According to PBEsol, a 6-atom Ti cluster on bare TiN(111), ending in Ti (minimum-energy piled-up or vertical arrangement) (remark: the slab's magnetism may be an artefact) has a shortest Ti-Ti distance in the cluster of 2.21 Å, a nearest-neighbor distance to a surface Ti atom of 2.58 Å, a net atomic charge summed over the cluster, Bader method of -0.64 e, a total Hirshfeld spin moment of the cluster of 1.2 μ_B and a cluster–substrate binding energy excluding the relaxation of the detached cluster (positive = bound) of 14.99 eV.
At the r2SCAN+rVV10 level, wurtzite-structure GaN containing 25 at.% magnesium and 12.5 at.% tantalum relative to total cations (zero pressure, one Ga₃₀Mg₁₂Ta₆N₄₈ SQS) (remark: this method missed its lab check) shows an optical dielectric constant normal to the c-axis of 5.52 and an extraordinary component of the high-frequency dielectric tensor, E ∥ c of 5.74.
According to RPBE//r2SCAN+rVV10, the reaction HCl(g) → Cl(surface) + 1/2 H2(g) on initially clean Cu(100) after adsorption of 3.9 Cl atoms per nm² (in-plane supercell area: 1.01 nm2) (remark: r2SCAN+rVV10 missed its lab check) has a mean energy of reaction for building up this coverage from zero of -0.76 eV.
According to harmonic transition-state theory on r2SCAN+rVV10//rev-vdW-DF2, the surface step SiHOC(CF₃)(CHC(CF₃)(O))* → SiOC(CF₃)(CHC(CF₃)(O))* + H* on the Ir(211) surface (remark: the same calculation in rev-vdW-DF2 missed its lab check on barriers; the saddle has no imaginary mode on a rigid slab; the saddle is mainly another motion than the bond's breaking) has a log10(kf/s⁻¹) at 200 °C of 12.4, a log10(kf/s⁻¹) at 300 °C of 12.4, a log10(kf/s⁻¹) at 400 °C of 12.4 and a log₁₀(k_−1/s⁻¹), reverse step, per site with θ = 1 for each reacting adsorbate, T = 300 °C of 1.2.
At the r2SCAN-D4//ωB97X-D3(BJ) level, gaseous Sn(SiH3)⁻ (triplet, anion of: (silyl)tin) (remark: the singlet is spin-contaminated, so the true gap is probably about twice this) shows an electronic energy of the singlet state with respect to the triplet state of 0.19 eV.
At the HSE06 level, zirconium at an interstitial site in diamond cubic Si in Fd-3m (most stable configuration of each charge state) (remark: the spin is unsure) shows a charge-state transition level (+/0) referenced to the VBM of 0.85 eV, a linear pressure coefficient of ε(+1/0) − E_VBM of -17 meV/GPa and a pressure coefficient of the (+1/0) transition level relative to the conduction band, as depth below the CBM of -1 meV/GPa. Experimentally, Si (Fd-3m) has a defect level below the conduction band of 0.42 eV (single crystal, for Zr, donor, interstitial, DLTS).
At the rev-vdW-DF2 level, the reaction TiHCl₃* + H* → TiCl₃* + H₂* on Al-terminated Al₃Ti(110) (remark: this method missed its lab check; the saddle is only one stage's, and another may be higher; DFT didn't follow the whole path) shows an activation barrier with respect to the separately adsorbed reactants of 0.91 eV.
According to scalar-relativistic r2SCAN, an isolated pair of neutral O and Os atoms (lowest electronic state found, relative to the separate atoms) (remark: not checked against measurements; lacks spin-orbit coupling, which matters here) has a two-body interaction energy at 1.4 Å separation of -2.987 eV and a two-body interaction energy at 1.5 Å separation of -4.705 eV.
According to r2SCAN, cubic NiAl in Pm-3m (under uniaxial compression along [111], all other stress components relaxed) (remark: past the first instability in r2SCAN) has a transverse strain perpendicular to the loading direction and to [1-10] at 24% compressive strain of 5.4 %, a transverse strain perpendicular to the loading direction and to [1-10] at 26% compressive strain of 6.0 %, a transverse strain perpendicular to the loading direction and to [1-10] at 28% compressive strain of 6.8 % and a transverse strain perpendicular to the loading direction and to [1-10] at 30% compressive strain of 7.5 %.
According to rev-vdW-DF2, adsorbed CHOH on Mo(110) with preadsorbed F at 7.1 atoms/nm² (periodic surface cell of 1.12 square nanometres) (remark: the layer rearranges into a higher form than its reference, and a lower one may exist) has a smallest bond length between C of the adsorbate and Mo of the surface of 2.11 Å, a smallest bond length between O of the adsorbate and Mo of the surface of 2.21 Å, a d_C–H of the adsorbed species of 1.10 Å, a d_C–O of the adsorbed species of 1.58 Å and a d_O–H of the adsorbed species of 0.98 Å.
According to PBEsol, the bcc Ta(110) / MnP-type NiSi(010) junction (stacking from bottom to top, 11:3 coincidence cell, strain ≤ 0.8%, close-packed rows rotated by 7° from one crystal to the next) (remark: the same calculation in r2SCAN missed its lab check; an idealized interface; a lower structure may exist) has a Wa for NiSi over Ta of 4.23 J/m2.
According to ωB97X-D3(BJ), gaseous RuCl2(CO)⁻ (doublet, anion of: carbonyldichlororuthenium) has a center-to-ligand Ru-Cl separation of 2.309 Å, a Ru-C internuclear distance of 1.753 Å, an angle C-Ru-Cl of 100 deg and a Cl–Ru–Cl angle of 160 deg.